DFT results

We ran DFT (LDA) on cubic perovskite lead(II) zirconate and found that its lowest optical-branch frequency at the BZ center (negative for an imaginary mode) is -149.6 1/cm.
When ZnScInO4 (space group R3m, No. 160) is calculated with DFT (LDA), the lowest optical-branch frequency at the BZ center (negative for an imaginary mode) is 80.80 1/cm.
When ordered Ta0.5Nb0.5P (space group P-6m2, No. 187) (at 16 GPa) is calculated with DFT (r2SCAN), the lowest optical-branch frequency at the BZ center (negative for an imaginary mode) is 203.9 1/cm.
When Cu3Na3NAs (space group Pmmm, No. 47) is calculated with PET-OMAD-S (machine-learned potential), the lowest optical-branch frequency at the BZ center (negative for an imaginary mode) is -306.1 1/cm.
When β-disodium disulfide (+3% biaxial strain in the (11-20) plane, other dimensions held) is calculated with DFT-PBEsol, the lowest optical-branch frequency at the BZ center (negative for an imaginary mode) is 54.99 1/cm.
When hexagonal-diamond Ge (space group P63/mmc) (-2% biaxial strain in the (0001) plane) is calculated with PET-OMat-S (machine-learned potential), the lowest optical-branch frequency at the BZ center (negative for an imaginary mode) is 52.20 1/cm.
When magnesium germanium nitride (space group R3m, No. 160) (+1.5% biaxial strain in the (0001) plane, other dimensions held) is calculated with DFT-PBEsol, the lowest optical-branch frequency at the BZ center (negative for an imaginary mode) is 155.5 1/cm.
When TiSiO4 (space group P2) is calculated with DFT-PBEsol, the lowest optical-branch frequency at the BZ center (negative for an imaginary mode) is 33.63 1/cm.
We ran SevenNet-0 (machine-learned potential) on vanadium disilicide (space group I4/mmm, No. 139) and found that its lowest optical-branch frequency at the BZ center (negative for an imaginary mode) is 187.8 1/cm.
When Zn2SSe (space group Pmn21) is calculated with DFT-PBEsol, the lowest optical-branch frequency at the BZ center (negative for an imaginary mode) is 54.80 1/cm.
We ran DFT (LDA) on a two-dimensional crystal of ordered GaSe0.5S0.5 and found that its lowest optical-branch frequency at the BZ center (negative for an imaginary mode) is 61.61 1/cm.
When tetragonal YC2 (space group I4/mmm) is calculated with optB88-vdW, the lowest optical-branch frequency at the BZ center (negative for an imaginary mode) is 329.4 1/cm.
When zincblende zinc monosulfide (+1.5% shear strain between [001] and [110]) is calculated with Stillinger-Weber (force field), the lowest optical-branch frequency at the BZ center (negative for an imaginary mode) is 472.3 1/cm.
When Zn2AgAu (space group Fm-3m, No. 225) is calculated with revPBE, the lowest optical-branch frequency at the BZ center (negative for an imaginary mode) is 118.7 1/cm.
We ran PET-OMat-S (machine-learned potential) on MoZrV2Si4 (space group Pmm2) and found that its lowest optical-branch frequency at the BZ center (negative for an imaginary mode) is 69.90 1/cm.
We ran CHGNet 0.3.0 (machine-learned potential) on TiSiC2 (space group P63mc, No. 186) (at 12 GPa) and found that its lowest optical-branch frequency at the BZ center (negative for an imaginary mode) is 35.00 1/cm.
When Ni3CoSi8 (space group Pmmm, No. 47) (+2% biaxial strain in the (001) plane) is calculated with PET-MAD-S 1.6 (machine-learned potential), the lowest optical-branch frequency at the BZ center (negative for an imaginary mode) is 136.5 1/cm.
When Na3TaSe4 (space group I-43m) is calculated with DFT-PBE, the lowest optical-branch frequency at the BZ center (negative for an imaginary mode) is 55.66 1/cm, the mean clamped-ion dielectric constant is 5.590, the isotropically averaged refractive index n(λ → ∞) is 2.364 and the birefringence (n_e − n_o) is 0.000.
When Sn2CaBaO6 (space group Pmm2, No. 25) is calculated with SevenNet-l3i5 (machine-learned potential), the lowest optical-branch frequency at the BZ center (negative for an imaginary mode) is -124.2 1/cm.
When a two-dimensional crystal of tungsten(IV) telluride is calculated with DFT (LDA), the lowest optical-branch frequency at the BZ center (negative for an imaginary mode) is 121.2 1/cm.
When HgCdSTe (space group P3m1, No. 156) (+1.6% biaxial strain in the (0001) plane) is calculated with Stillinger-Weber (force field), the lowest optical-branch frequency at the BZ center (negative for an imaginary mode) is 55.44 1/cm.
We ran PET-OMat-S (machine-learned potential) on Ag4Zn3Sc (space group Im-3m, No. 229) and found that its lowest optical-branch frequency at the BZ center (negative for an imaginary mode) is -26.74 1/cm.
We ran DFT-PBE on ZnMg3N (space group Pm-3m, No. 221) and found that its lowest optical-branch frequency at the BZ center (negative for an imaginary mode) is 139.0 1/cm.
We ran PBE+D3(BJ) on Nb2O5 (space group P21/m) and found that its lowest optical-branch frequency at the BZ center (negative for an imaginary mode) is 88.80 1/cm.